| compound | system | theory | remark | transition level above valence band of 4H-SiC (+1/0) [eV] |
|---|---|---|---|---|
| an O vacancy with added H and F near the interface of nitrided SiO2 on the polar faces of 4H-SiC | 0.9 Å into the amorphous SiO2 from interface 1, the Si face, (0001), of 4H-SiC against nitrided SiO2 | HSE | one site in one model; one charge is only metastable; this method missed its lab check | -0.38 |